Calculations on triclinic Au₂AlGaSSe₃ (space group #1) with r2SCAN yield a transverse wave speed cT in a polycrystalline solid of 1.528 km s⁻¹ and a Debye temperature from elastic constants of 175.7 K.